r2SCAN with semicore states gives an In atom (bonded to 5 O at 2.06 to 2.41 Å) in amorphous In-Ga-Zn-O (In:Ga:Zn = 4:1:1) (quenched structure 5, no defects) (remark: such values missed their lab check, which had only other elements; a learned potential made the glass; the sign means little, as η is near 1) a quadrupole coupling C_Q of ¹¹⁵In of 220 MHz.